Computed values

| Compound | Symmetry | Functional | Result |
|---|---|---|---|
| Y3AgZn2 | P4/mmm | PBEsol | DOS within ~0.4 eV of E$_F$ 0.859 states/eV per atom |
| Be1 P2 | P4$_1$2$_1$2 | HSEsol | calculated band gap 2.01 eV |